Computed values

Within r²SCAN+rVV10, tetragonal NiSr2O3Cl (P4/nmm) is found to have a calculated electronic band gap of 0.0 eV. monoclinic Pt3CoW2Ti2Si8 (C2/m) (at 16 GPa) was studied in r²SCAN, where its calculated electronic band gap equals 0.0 eV. Within LDA, Ti2Ni7 (C2/m) (remark: doubtful: it includes the strain energy of another functional's geometry) is found to have an E_form of -0.4 eV per atom. orthorhombic AlPt2Sc2 (Immm) was studied in GGA-PBEsol, where its Debye temperature from elastic constants equals 289.2 K. trigonal Mn3Co4Fe3 (P3m1) was studied in GGA-PBEsol, where its mean atomic volume equals 10 Å3/atom. Within HSE, monoclinic Sn2GeCdSe4 (Pm) (on the lattice of Sn2GeZnSe4) is found to have a calculated electronic band gap of 0.0 eV. orthorhombic CoB (cobalt monoboride) (Pnma) was studied in GGA-PBEsol, where its mean density of states in a window of roughly ±0.2 eV centred on E_F equals 0.193 states/eV per atom. monoclinic TiZrSe3Te (Cm) (at 3 GPa) was studied in r²SCAN+rVV10, where its maximum first-shell Se–neighbour separation r_max equals 2.659 Å and its relative volume change equals -7.422 %. Within r²SCAN, tetragonal CdK2SiSe4 (I-42m) (remark: doubtful: the cell is unstable against strain in DFT) is found to have a C11 of 33.45 GPa, a C12 of 29.35 GPa, a C13 of 20.66 GPa, a C33 of 64.08 GPa and a C44 of -20.87 GPa. Within BEEF-vdW, trigonal SnGeSSe3 (P3m1) (+1.6% biaxial strain in the (0001) plane) is found to have a mean atomic volume of 27 Å3/atom. tetragonal Al3PtNi4 (P4/mmm) was studied in PET-OMat-S (machine-learned potential) (remark: without LO-TO splitting), where its maximum zone-center phonon frequency (no LO-TO splitting) equals 405 cm⁻¹. Within HSE, rhombohedral SnZnCl6 (R-3) (-1.5% biaxial strain in the (0001) plane) is found to have a calculated electronic band gap of 3.2 eV.